DFT results

* Au$_{2}$PdTa (space group #11): DFT-r2SCAN NN Ta–Pd separation 2.68 Å, NN Au–Au separation 2.82 Å, NN Ta–Au separation 2.82 Å
* Bi2PdRhSr2 (space group Ibam, #72): r2SCAN+rVV10 NN Rh–Bi separation 2.78 Å, NN Pd–Bi separation 2.84 Å, NN Sr–Pd separation 3.22 Å
* C14H12O2Se (space group C2/c): r2SCAN+rVV10 NN C–H separation 1.08 Å, NN C–C separation 1.38 Å, NN C–O separation 1.40 Å, NN C–Se separation 1.94 Å
* La$_{3}$PtSn$_{3}$ (space group #12): DFT-r2SCAN NN Pt–Sn separation 2.73 Å, NN Sn–Sn separation 2.98 Å, NN La–Pt separation 3.20 Å, NN La–Sn separation 3.26 Å